Calculated properties

r²SCAN run on Ti5In (10-10) surface in P-62m, film 8.7 angstroms in thickness finished: theoretical band gap = 0.00 eV
PBEsol run on Y3SbO7 in Cmcm, Si-on-Sb substitution (Si_Sb), 1-in-4 replacement finished: net spin moment of the cell = 1 μB, largest spin moment on one atom = 0.275 μB
TM run on HfAuAg (100) surface in P4/nmm, film 6.9 angstroms in thickness finished: theoretical band gap = 0.00 eV
HSE06 run on Au3Ag12Cu in P4/mmm, Ni-on-Au substitution (Ni_Au) (site 1 of 2), 1-in-6 replacement finished: substitution energy = 1.16 eV